First-principles data

DFT-r2SCAN predicts that S at the O position in alpha-quartz silicon dioxide (charge +2, atom: S with 1 O at 1.78 Å and 2 Si at 2.27 to 2.35 Å, part of the defect) (remark: metastable, as the same atoms form a lower defect) has a net Bader charge on S in the ground state of -0.22 e.
HSE06 ΔSCF on r²SCAN geometries gives an O atom (neighbours Zn at 2.03 Å (which has 4 O), In at 2.05 Å (4 O), In at 2.10 Å (5 O); 2.81 Å from the defect) at an O vacancy holding one H (charge +1; as H on metal; the missing O was bonded to 3 In and 1 Ga; nearest metals Ga at 1.9 Å, In at 2.3 Å, In at 2.4 Å, In at 2.5 Å and In at 3.0 Å) in amorphous InGaZnO4 of low density (5.53 g/cm³) (remark: not checked against measurements; a learned potential made the glass; without the cell's charged background, about 0.2 eV higher per unit of positive charge) an O 1s core-level shift (CLS) from the mean O binding energy in the pristine film of 0.32 eV.
DFT-PBEsol gives a single aluminum adatom at an A-type step, with its square microfacet, on Ru(0001) (remark: the same calculation in r2SCAN+rVV10 missed its lab check on barriers) an E_a for hopping on the upper terrace of 0.192 eV, a diffusion barrier for hopping along the lower step edge of 0.658 eV, an activation energy for hopping down over the step edge, starting at the upper edge of 0.351 eV, an ESB for a descending hop (descent transition state relative to terrace transition state) of 0.397 eV, a step-down diffusion barrier via atomic exchange, relative to the upper-edge site of 0.596 eV and an ES barrier for descent by exchange, E_saddle(step) − E_saddle(terrace) of 0.642 eV.
optB88-vdW//rev-vdW-DF2 predicts that the reaction MoOCl4* + SiH3* → MoOCl3* + SiH3Cl* on Mo(110) (remark: this method puts whole depositions too far uphill) has a ΔE_rxn (species adsorbed separately) of -0.06 eV.
r²SCAN on r²SCAN+rVV10 geometries predicts that a C atom (in C9H15Pt; bonded to 3 C and Pt) of the adsorbed product of the step Pt(MeCp)Me3 → C9H15Pt* + H* (Pt(MeCp)Me3 dissociates at a C-H bond of the ring's methyl) on Ir(111) with one fcc-bound O atom per four top-layer Ir atoms (2×2 periodicity) (coverage 0.98 × 10¹⁴ cm⁻²) (remark: the product may have lower forms) has a C Bader charge (ground state) of -0.06 e, a Bader charge of C with the core hole (hole charge included) of -1.19 e and an adsorbate's uptake of Bader electrons in response to core ionisation (overstates the charge transfer) of 0.75.
rev-vdW-DF2 predicts that the band of the antisymmetric Hf-O stretch of O bonded to three Hf (mixed with the bend of OH bonded to three Hf; skeletal bend at Hf bonded to three Cl and three O; the 2nd highest in wavenumber of 3 such; one mode per cell) at the reacting site after the step O-H* + HfCl4 → O-HfCl3* + HCl on HfO2(001) (monoclinic, hydroxylated, 7.6 bridging OH/nm²) (1.1 nm² supercell) (remark: such values missed their lab check in r2SCAN+rVV10; the product may have lower forms; less sure, as it couples to atoms that were held) has a harmonic frequency of 579 cm-1.
DD-r²SCAN gives Zr at the Al position adjacent to a vacancy on the N sublattice in w-aluminum nitride (global-minimum configuration found for each charge state) (remark: not checked against measurements) a trace of the relaxation volume tensor for q = +1, E_F at the VBM of 5.8 Å3, a V_rel (q = +1, E_F = CBM) of 12.8 Å3, a strain derivative of the defect formation energy, dE_f/dε, for biaxial tension in the (001) plane, q = +1, E_F at the VBM of -51 meV/%, a minimum ∂E_form/∂ε over orientations, uniaxial tension along [100] with lateral relaxation, charge state +1, Fermi level at E_v of -31 meV/% and an upper limit over orientations of the formation energy vs. tensile strain slope, uniaxial stress along [100], charge +1, Fermi energy at the valence band edge of 7 meV/%.
HSE06 on r²SCAN geometries gives a Zn atom (neighbours O at 1.94, 1.95, 1.96 and 2.09 Å; nearest metal Zn at 2.91 Å; 2.46 Å from the defect) at interstitial H (charge +1; as a hydroxyl; nearest metals Zn at 2.4 Å, Zn at 2.5 Å, Zn at 2.5 Å, Zn at 2.6 Å and Zn at 2.7 Å) in amorphous InZnO_x (In/Zn = 1/5) (remark: such values missed their lab check; a learned potential made the glass; includes a lasting rearrangement of the glass) a ⁶⁷Zn NMR quadrupolar coupling parameter C_Q of 17.8 MHz and an EFG asymmetry parameter η of 0.14.
DFT (LDA) predicts that Ba-doped monoclinic HfO2 (P21/c) with Ba on 3.12% of cation sites and charge-compensating vacancies on 1.56% of O sites (epitaxially strained to the (111) plane of the polar phase at +2% biaxial strain, in its own lowest-energy orientation, single Hf31BaO63 SQS) (remark: not checked against measurements) has a theoretical bandgap (counting any defect levels) of 3.9 eV.
DFT-PBEsol gives Pt7Li (#225) (remark: not checked against measurements) a specific Sharvin conductance, (001) plane of 1.44 ×10¹⁵ S/m², a specific Sharvin conductance, (110) plane of 1.44 ×10¹⁵ S/m², a specific Sharvin conductance, (111) plane of 1.36 ×10¹⁵ S/m² and an average Sharvin conductance per unit area over all plane orientations of 1.44 ×10¹⁵ S/m².
RPBE//r²SCAN+rVV10 predicts that the reaction O(g) → O(surface) on Al(110) + 26.7 O/nm² (adsorbed on the bare surface) (surface unit cell of 0.90 nm²) (remark: r2SCAN+rVV10 missed its lab check; a rebuilt layer, which a real surface needn't reach) has an average reaction energy from zero to this coverage of -7.32 eV.
transition-state theory on rev-vdW-DF2//r²SCAN+rVV10 gives the reaction SiH2(NEt2)2 → SiH(NEt2)2* + H* (SiH2(NEt2)2 = bis(diethylamino)silane) at a full inhibitor layer of aniline (bound by aniline → C6H6N* + ½ H2; 2.0 per nm²) on clean (110) surface of tungsten (surface cell area 1.48 nm², p = 10 Pa) (remark: not checked against measurements; assumes that the H is carried off; from a constrained structure, not a true saddle; with estimated vibrations) a log10 of the net rate per site in s⁻¹ at 150 °C, for this reaction in the absence of competing ones of 4.3, a log10 of the net rate per site in s⁻¹ at 250 °C, for this reaction in the absence of competing ones of 4.2 and a log10 of the net rate per site in s⁻¹ at 350 °C, for this reaction in the absence of competing ones of 4.2.